When the Zn(Al)-V(Al) associate in AlN (ground-state configuration in each charge state) is calculated with HSE06 (remark: the pair may not be bound; not checked against measurements), the hydrostatic strain-induced shift in formation energy for charge state q = -2 at ΔV/V = -1.5%, with EF at the valence band maximum is 166 meV, the hydrostatic strain-induced shift in formation energy for charge state q = -2 at ΔV/V = +1.5%, with EF at the valence band maximum is -182 meV, the strain-induced shift in formation energy under -2% in-plane biaxial strain on (001), q = -2, EF = E_VBM is 719 meV, the strain-induced shift in formation energy under +2% in-plane biaxial strain on (001), q = -2, EF = E_VBM is -873 meV, the formation enthalpy change of the defect in charge state -2 with uniaxial loading along [100] to -1% strain, preferred orientation, Fermi energy at the valence-band edge is 131 meV and the formation enthalpy change of the defect in charge state -2 with uniaxial loading along [100] to +1% strain, preferred orientation, Fermi energy at the valence-band edge is -175 meV. When α-quartz SiO2(0001) with 9.7 F per nm², after replacing 2.1 O per nm² by 2 F each (cell area 1.44 nm²) is calculated with r²SCAN+rVV10, the Ev of the slab's upper half relative to E_vac is -9.61 eV and the E_CBM − E_vac for the slab's top half is -2.06 eV. When the band of the symmetric Ti-O stretch of O bonded to three Ti (the higher in wavenumber of 2 such; one mode per cell) on TiN(111), with a full layer of O in the places of the next N (simulation cell of 0.9 nm²) is calculated with rev-vdW-DF2 (remark: an idealized termination), the average length of the bonds undergoing the stretching vibration is 1.963 Å. We ran r²SCAN on an O atom (bonded to 3 Ga at 1.82 to 2.02 Å) in a-Ga2O3 (quenched structure 8, no defects) (remark: such values missed their lab check; a learned potential made the glass; the sign means little, as η is near 1) and found that its ¹⁷O quadrupole coupling constant (C_Q) is -4.81 MHz and its quadrupole asymmetry parameter η is 0.99. When an O atom (bonded to 2 In and 2 Ga at 1.85 to 2.50 Å) in amorphous In-Ga-O with In:Ga = 1:1 (quenched structure 5, no defects) is calculated with HSE06 on r²SCAN geometries (remark: such values missed their lab check; a learned potential made the glass), the ¹⁷O quadrupole coupling constant (C_Q) is 3.73 MHz. We ran G0W0@ωB97X-D3(BJ)//ωB97X-D3(BJ) on gaseous PdOCl (name: chlorooxopalladium) (remark: not checked against measurements) and found that its BE of occupied level 13 (levels counted from the highest, degeneracies grouped) is 24.0 eV, its BE of occupied level 14 (levels counted from the highest, degeneracies grouped) is 28.2 eV and its BE of occupied level 15 (levels counted from the highest, degeneracies grouped) is 31.5 eV. We ran r²SCAN on Ir diffusion by exchange with a vacancy in ZrC (Fm-3m) (on the Zr sublattice, in a pair with one Zr vacancy) and found that its q_Bader(Ir) at the transition state is 0.03 e, its transition-state iridium magnetic moment is 0 Bohr magnetons, its relaxation volume at the saddle point is 8.1 Å3 and its nearest iridium-carbon distance at the transition state is 2.00 Å. We ran r²SCAN on an O atom (bonded to 1 In and 2 Ga at 1.87 to 2.10 Å) in amorphous In-Ga-Zn oxide (In:Ga:Zn = 3:2:1) (defect-free, quenched sample 8) (remark: such values missed their lab check; a learned potential made the glass) and found that its ¹⁷O quadrupole coupling constant (C_Q) is 6.14 MHz and its quadrupole asymmetry parameter η is 0.12. When interstitial H near the interface of SiO2 on relaxed Si0.25Ge0.75(001) (2.8 Å into the amorphous SiO2 from interface 2, bonded to 1 Ge at charge +1, bonded to 1 H at charge -1) is calculated with HISS (remark: one site in one model; the defect moves or rebonds away from this site; the same calculation in HSE06 missed its lab check), the thermodynamic charge transition level ε(0/-1) referenced to the Si0.25Ge0.75 valence band maximum is 0.55 eV. When Mn(Pd) in Pd2Si (P-62m) (most stable of the symmetry-inequivalent sites, chemical-potential limits from the pure elements or the onset of spontaneous vacancies, other compounds neglected) is calculated with RPBE on r²SCAN geometries (remark: not checked against measurements), the heat of solution of bulk manganese at the Pd-rich limit is 0.71 eV and the heat of solution of bulk manganese at the Si-rich limit is -0.29 eV. When gaseous BCl3(AsH3) (name: (arsine)trichloroboron) is calculated with binary-encounter-Bethe (BEB) theory on Hartree-Fock orbitals with an ωB97M-V threshold (remark: this method missed its lab check), the total electron ionization (EI) cross-section maximum is 15.8 Å². When the aqueous cleavage of the Ga-P bond of Ga(OH)2(H2O)-PH2 (a cluster model of GaP) by HF (3 further explicit waters, etchant at 1 mol/L, an alternative to the lowest path found, a path on which the metal first binds the new group) is calculated with ωB97M-V/C-PCM//B3LYP-D4 (remark: this method missed its lab check; the metal has fewer neighbors than in many solids, so may react far more easily than its film; the metal may hold too few waters; ωB97M-V's barriers on metals are below measured ones), the ΔG‡ at 25 °C (maximum rise in G from the reactants or any prior minimum) is 76.4 kJ mol⁻¹. When a single Sb adatom at a B step (with a triangular microfacet) of Rh(111) is calculated with r²SCAN+rVV10 (remark: not checked against measurements; the slab's magnetism may be an artefact), the E_ads(step foot) relative to the gas-phase atom (negative = exothermic) is -5.546 eV. We ran r²SCAN+rVV10 on r²SCAN geometries on cleavage through a sheet of Nb on Ir sites in the (111) plane of Ir (Fm-3m) (niobium sheet concentration 3.91/nm², equivalent to 1 in every 4 primitive planar cells, neutral supercell, split at an interlayer distance of 2.22 Å) (remark: not checked against measurements) and found that its relaxed W_sep (total for the two surfaces) is 6.01 J m⁻². When the reaction O-H* + HfCl4 → O-HfCl3* + HCl (first ligand exchange) on hydroxylated monoclinic HfO2(-111), with 2.3 terminal OH, 2.3 bridging OH and 2.3 H2O per nm² (simulation cell of area 1.31 nm²) is calculated with rev-vdW-DF2//r²SCAN+rVV10 (remark: not checked against measurements), the E_rxn at the preferred site among those considered (non-interacting reactants to non-interacting products) is -1.62 eV. When wurtzite GaN alloyed with Sr and Ge at 25% and 25% of the cation sites, respectively (unstressed, disorder represented by a single Ga24Sr12Ge12N48 quasirandom cell) is calculated with HSE06 on r²SCAN+rVV10 geometries (remark: this method missed its lab check), the calculated band gap (counting any defect levels) is 1.3 eV. When an ordered monolayer of the carboxylic acid C19H38O2 (R-COOH → RCOO* + ½ H2, R = octadecyl) on bare Cu(110) is calculated with BEEF-vdW on rev-vdW-DF2 geometries (remark: this kind of calculation missed its lab check), the SAM packing density with the lowest energy per adsorbate (3.72 vs 4.46 vs 5.58) is 3.72 molecules/nm². When the NH3-promoted aqueous-phase hydrolysis of the In-P linkage in the In(OH)2(H2O)-PH2 cluster representing InP (3 more waters included explicitly, 1 mol dm⁻³ etchant, proceeds by hydrolysis) is calculated with ωB97M-V/C-PCM//B3LYP-D4 (remark: this method missed its lab check; the metal has fewer neighbors than in many solids, so may react far more easily than its film; the metal may hold too few waters; ωB97M-V's barriers on metals are below measured ones), the per-bond log10 TST rate (rate in s⁻¹) for 1 M etchant at T = 25 °C is -6.6. When an O atom (bonded to 2 Ga; 2.81 Å from the defect) at interstitial H (charge -1; as H on metal; nearest metals Ga at 1.6 Å, Ga at 2.3 Å, Ga at 2.4 Å, Ga at 2.8 Å and Ga at 3.0 Å) in amorphous In-Ga-O with In:Ga = 1:5 is calculated with r²SCAN (remark: such values missed their lab check; a learned potential made the glass; usually not the lowest form at this charge), the ¹⁷O quadrupole coupling constant (C_Q) is -5.90 MHz and the quadrupole asymmetry parameter η is 0.57. We ran r²SCAN+rVV10 on Hf0.75Zr0.25O2 (Pca2₁) doped with Si at 3.12% of the cation sublattice (zero stress, one Hf23Zr8SiO64 SQS supercell, coherent switching path through the t-phase) (remark: the tetragonal structure is distorted) and found that its anion switching displacement relative to the cations (mean) is 0.518 Å and its Z* of an anion averaged over its travel is -1.94 e. We ran r²SCAN on a Zn atom (bonded to 4 O; 3.58 Å from the defect) at interstitial H (charge -1; as H on metal; nearest metals Zn at 1.7 Å, In at 1.9 Å, In at 2.8 Å, Zn at 2.8 Å and Zn at 2.9 Å) in amorphous In-Zn oxide (In:Zn = 1:5) (remark: such values missed their lab check; a learned potential made the glass; usually not the lowest form at this charge) and found that its zinc-67 quadrupolar coupling C_Q is 12.6 MHz and its quadrupole asymmetry parameter η is 0.68. We ran rev-vdW-DF2 on gaseous Ga3(CH2SiMe3)6(N3)3 (CH2SiMe3 has SMILES C[Si](C)(C)[CH2-]) (from the crystal, s.g. P-1, 2 f.u./primitive cell) and found that its total dipole moment μ_tot is 1.69 D, its mean r(Ga–N) is 2.083 Å and its mean r(Ga–C) is 1.964 Å. When gaseous MoMe3 (name: trimethylmolybdenum) is calculated with binary-encounter-Bethe (BEB) theory on G0W0 levels//ωB97X-D3(BJ) (remark: not checked against measurements), the total electron ionization cross section at 50 eV is 16.7 Å², the total electron ionization cross section at 70 eV is 17.2 Å², the total electron ionization cross section at 100 eV is 16.4 Å², the total electron ionization cross section at 200 eV is 12.7 Å², the total electron ionization cross section at 500 eV is 7.33 Å² and the total electron ionization cross section at 1000 eV is 4.41 Å². We ran r²SCAN ΔSCF on r²SCAN+rVV10 geometries on a C atom (bonded to 3 H and C; C-C 1.53 Å) of intact adsorbed GaEt3 on pristine β-Si3N4(0001) (surface coverage 0.67 nm⁻²) (remark: not checked against measurements; the surface is metastable, as it has a lower form; partly dissociated, with a bond stretched by over 18%; at best metastable, as a reacted form is lower) and found that its C 1s core-level shift (CLS) referenced to the C atom with 3 H and one C as neighbors in an isolated GaEt3 molecule is 0.39 eV, its initial-state part of the C 1s shift (relative to C bonded to 3 H and C in gaseous GaEt3) is 1.45 eV and its final-state effect on the C 1s BE shift relative to C bonded to 3 H and C in gaseous GaEt3 is -1.06 eV.